{"compound": "wurtzite AlN", "space_group": "P63mc", "system": "Al on N's site, charge +1, spin 3/2, about C3v symmetry, nucleus: Al with 4 N at 1.88 to 2.12 Å and 4 Al at 2.39 to 2.61 Å, 2.39 Å from the atom with the most spin", "method": "DD-PBE0 on HSE06 geometries", "remark": "the isotropic part lacks core polarization", "²⁷Al isotropic hyperfine coupling constant [MHz]": 6.77, "axial hyperfine coupling constant b of ²⁷Al with A∥ = a + 2b [MHz]": 5.95}
{"compound": "sapphire (alumina)", "system": "Mg-for-Al substitution, charge +1, spin 1, about C1 symmetry, nucleus: Al with 6 O at 1.83 to 1.99 Å, 6.31 Å from the atom with the most spin", "method": "PBEsol on HSE06 geometries", "remark": "the isotropic part lacks core polarization", "²⁷Al isotropic hyperfine coupling constant [MHz]": -7.72, "axial hyperfine coupling constant b of ²⁷Al with A∥ = a + 2b [MHz]": 0.19}